{"compound": "CaCr3(P2O7)2", "space_group": "P2_1/c, monoclinic", "method": "HSE06", "highest Cr on-site moment magnitude within atom-centered spheres [μ_B]": 3.21}